Computed values

- CsVOBr$_2$Cl$_2$ (C2): PBEsol (remark: doubtful: the cell and its end members may not have kept one structure) alloy formation enthalpy from the C2 parent compounds CsVOCl$_4$ and CsVOBr$_4$ 0.263 meV per atom
- PdAl$_2$ (Fm$\bar{3}$m): r2SCAN D(E) averaged from about 0.4 eV below to about 0.4 eV above E$_F$ 0.390 states/eV per atom
- MgNb$_2$O$_5$ (Cmcm): PBEsol (remark: without LO-TO splitting) highest phonon wavenumber at q = 0 (without LO–TO splitting) 736 cm⁻¹
- Mn$_2$FeAl$_3$ (P4/mmm): SevenNet-0 (machine-learned potential) mean atomic volume 12.3 Å^3/atom
- TiAgAl$_2$ (P$\bar{6}$m2): PET-OMAD-S (machine-learned potential) mean atomic volume 16.0 Å^3/atom
- Mo$_2$Nb$_2$CN$_3$ (Pmm2): SCAN D(E) averaged from about 0.2 eV below to about 0.2 eV above E$_F$ 0.261 states/eV per atom
- TaV$_4$ (I4/m): PET-MAD-S 1.6 (machine-learned potential) C44 18.69 GPa, highest Γ-point phonon frequency of the simulation cell 232.2 cm⁻¹, ν (Hill average) 0.410, longitudinal sound speed in the polycrystalline material 4.576 km/s, transverse elastic wave velocity in the polycrystal 1.790 km/s, Debye characteristic temperature from elastic data 247.0 K
- SrHfV$_2$O$_8$ (C2/m), -0.75% uniaxial strain along [001]: r2SCAN mean atomic volume 15.3 Å^3/atom
- Ba$_2$PbF$_6$ (Immm), -0.8% biaxial strain in the (010) plane: HSE06+BSE binding energy of the lowest Q = 0 exciton 1.530 eV, lowest bright exciton energy 5.175 eV, refractive index at λ = 589 nm from the Bethe–Salpeter equation 1.723
- MoPAs (C2/m): r2SCAN enthalpy of formation -0.40 eV atom⁻¹
- ordered Mg$_{0.75}$Hg$_{0.25}$S (Cmmm), +3.6% shear strain between [100] and [010]: HSE06 mean nearest-neighbour distance 2.614 angstrom, distance from magnesium to the closest atom in its first coordination shell 2.583 angstrom, largest Mg–ligand distance in the first coordination shell 2.667 angstrom
- Rh$_2$CuZn$_3$ (Cmmm): SevenNet-l3i5 (machine-learned potential) (remark: without LO-TO splitting) highest phonon wavenumber at q = 0 (without LO–TO splitting) 235 cm⁻¹